First-principles data

Crystal, Space group, Case, Functional, Remark, Substitutional energy [eV]
cubic Laves phase NbCr2, -, "Ir incorporated on the Cr sublattice (Ir_Cr), 1 in every 16 substituted", PET-OMat-S (machine-learned potential), -, -0.68
tetragonal Pt3Al, P4/mbm, "Cr incorporated on the Pt sublattice (Cr_Pt) (site 1 of 3), 1 in every 24 substituted", PET-OMat-S (machine-learned potential), -, 0.42
Sc8C5, C2/m, "Hf substituting for Sc (site 2 of 3), 1 in 16", r²SCAN+SOC, -, -0.23
thortveitite-type Sc2Si2O7, -, "Nb incorporated on the Si sublattice (Nb_Si), 1 in every 8 substituted", vdW-DF, doubtful: it includes the strain energy of another functional's geometry, 1.74